Calculated properties

PET-MAD-S 1.6 (machine-learned potential) run on CdZn3S2Te2 (Amm2), Ima2 order finished: E − E(Cmm2 ordering) = 2.250 meV atom⁻¹
RPBE run on Li₃Se₂TaTe₂ (F-43m) (remark: doubtful: it includes the strain energy of another functional's geometry) finished: E − E(Cmm2 ordering) = 2.454 meV atom⁻¹